[PBEsol+D3(BJ)] SnGeO4 (space group Pmmm), (0 0 1) face, film 9.8 angstroms in thickness: ionization potential = 6.72 eV
[r2SCAN+D3(BJ)] CsNaPtAs2 (space group Cmcm), (100) surface, 13.6 Å film: ionization potential = 2.76 eV
[DFT-HSE06] RbIF, thin film exposing the (101) face, around 8 Å in thickness, indices relative to the ordered structure's axes, outermost Rb exchanged for Cs: ionization potential = 4.85 eV
[DFT (LDA)] Ag2GeTe3 (space group Imm2), (1 0 0) face, film 8.9 angstroms in thickness: ionization potential = 5.12 eV
[DFT-r2SCAN] β-tricalcium dinitride, (10-10) face, film 7.1 angstroms in thickness: ionization potential = 2.00 eV
[r2SCAN+D3(BJ)-ATM] calcium hafnium oxide (space group R-3), (11-20) face, film 11.0 angstroms in thickness: ionization potential = 6.36 eV
[optB86b-vdW] SnTe5 (space group P2/m), (1 0 0) face, film 5.5 angstroms in thickness: ionization potential = 5.69 eV
[HISS] Pb3SeTe2 (space group C2/c), (0 1 0) face, film 6.7 angstroms in thickness: ionization potential = 4.65 eV
[AM05] SrHOCl (space group P63mc), (11-20) surface, 6.2 Å film: ionization potential = 5.36 eV
[DFT-PBEsol] β-CsBiS2 (space group P21/c), (001) surface, 7.2 Å film: ionization potential = 4.34 eV
[DFT-HSE06] AcZnAsO (space group P4/nmm), (101) surface, 11.3 Å film: ionization potential = 2.90 eV
[DFT-PBEsol] Sc4GeO8 (space group C2/m), (100) surface, 10.1 Å film: ionization potential = 8.28 eV
[DFT-HSE06] InAl3N4 (space group R3m), (11-20) face, film 4.8 angstroms in thickness: ionization potential = 5.66 eV
[DFT-HSE06] lead diselenide (space group I4/mcm), (1 0 0) face, film 12.8 angstroms in thickness: ionization potential = 5.11 eV
[rMS-RPBEl] AgHg2AlSe4 (space group I-42m), (1 0 0) face, film 12.0 angstroms in thickness: ionization potential = 5.94 eV
[r2SCAN+D3(BJ)] AuRhO2 (space group P6_3/mmc), (10-10) face, film 5.3 angstroms in thickness: ionization potential = 5.11 eV
[DFT (LDA)] HgIn4P4S (space group R3m), (11-20) face, film 4.2 angstroms in thickness: ionization potential = 5.52 eV
[DFT-PBEsol] Zn3SSeTe (space group Imm2), (1 0 0) face, film 8.1 angstroms in thickness: ionization potential = 5.29 eV
[HISS] Cu2HfS3 (space group P2_1/m), (0 1 0) face, film 3.6 angstroms in thickness: ionization potential = 6.43 eV
[WC] CdSiSb2 (space group I-42d), (1 1 0) face, film 4.5 angstroms in thickness: ionization potential = 4.91 eV
[EV93] CsRb2MgBr5 (space group Immm), (1 0 0) face, film 5.2 angstroms in thickness: ionization potential = 5.12 eV
[optB88-vdW] WMo4S10 (space group Cm), two-dimensional crystal, 1L nanosheet: ionization potential = 5.92 eV
[r2SCAN+rVV10+SOC] Rb2CaBr4 (space group C2/m), (001) surface, 8.1 Å film: ionization potential = 5.80 eV
[DFT-PBEsol] Ga3Al2As3Sb2 (space group Cm), (0 1 0) face, film 8.3 angstroms in thickness: ionization potential = 4.91 eV
[rev-vdW-DF2] 4H-PbI2 (space group P63mc), sheet, 1 layer: ionization potential = 6.51 eV
[DFT-PBEsol] Hf3Ti2S10, Se substituting for S (site 3 of 5) in a sheet, 1 in 20: ionization potential = 6.00 eV
[DFT-r2SCAN] ullmannite-type IrSbS, (0 0 1) face, film 15.1 angstroms in thickness: ionization potential = 5.13 eV
[revTPSS] In2Al3P5 (space group R3m), (11-20) face, film 4.0 angstroms in thickness: ionization potential = 5.82 eV
[HSEsol] barium cobaltate (space group Cmcm), (1 0 0) face, film 11.4 angstroms in thickness (remark: doubtful: this k-mesh is coarse for a metal): ionization potential = 5.87 eV
[DFT-PBEsol] MgCdZn3Te5 (space group R3m), (11-20) face, film 8.8 angstroms in thickness: ionization potential = 5.35 eV
[DFT (LDA)] InSbSe3, two-dimensional crystal (remark: doubtful): ionization potential = 5.45 eV
[DFT-r2SCAN] rocksalt strontium polonide, (0 0 1) face, film 10.1 angstroms in thickness: ionization potential = 4.54 eV